First-principles data

Within GGA-PBEsol, ordered Al0.75Ga0.25 [Pm-3m, No. 221] is found to have an elastic stiffness coefficient c44 of 21.02 GPa, a Poisson's ratio νH in the Hill approximation of 0.408, a polycrystalline longitudinal sound velocity of 4.973 km s⁻¹, a transverse elastic wave velocity in the polycrystal of 1.956 km s⁻¹ and a ΘD (elastic) of 260.1 K.

Within PET-MAD-S 1.6 (machine-learned potential), MgCuInSn [P3m1, No. 156] is found to have an elastic stiffness coefficient c44 of 24.73 GPa, a Poisson's ratio νH in the Hill approximation of 0.270, a polycrystalline longitudinal sound velocity of 3.991 km s⁻¹, a transverse elastic wave velocity in the polycrystal of 2.242 km s⁻¹ and a ΘD (elastic) of 265.5 K.

Within PET-OMAD-S (machine-learned potential), Cs2Li2SeTe [P4mm, No. 99] is found to have an elastic stiffness coefficient c44 of 10.85 GPa, a Poisson's ratio νH in the Hill approximation of 0.231, a polycrystalline longitudinal sound velocity of 2.816 km s⁻¹, a transverse elastic wave velocity in the polycrystal of 1.666 km s⁻¹ and a ΘD (elastic) of 175.3 K.

Within PET-OMAD-S (machine-learned potential), Ti6AlSn [P4/mmm, No. 123] is found to have an elastic stiffness coefficient c44 of 62.51 GPa, a Poisson's ratio νH in the Hill approximation of 0.348, a polycrystalline longitudinal sound velocity of 5.352 km s⁻¹, a transverse elastic wave velocity in the polycrystal of 2.586 km s⁻¹ and a ΘD (elastic) of 338.2 K.